{"compound": "Sr16PdTi7O32", "space_group": "P4/mmm", "method": "r2SCANh", "formation energy [eV/atom]": -3.20}
{"compound": "monoclinic CaMg2Mn2C5N10", "space_group": "C2/m", "method": "r2SCAN+rVV10", "remark": "or more", "largest principal value of the conduction-band effective mass tensor [m_e]": 50}